Computed values

When a Si3≡C• dangling bond near the SiO2/4H-SiC polar-face interfaces, model 4 (0.8 Å into the 4H-SiC from interface 2, the C face, (000-1), of 4H-SiC against SiO2, total charge 0, reaction: C• + H2 → C-H + H) is calculated with r²SCAN (remark: one path at one site in one model; the same calculation in HSE06 missed its lab check), the energy change from the isolated neutral dangling bond and gaseous H2 to the initial state is 0.63 eV, the transition-state energy, ETS, with the bare neutral dangling bond and H2 in the gas phase as the energy zero is 0.75 eV and the reaction energy ΔEr with non-interacting reactants and non-interacting products is 0.34 eV.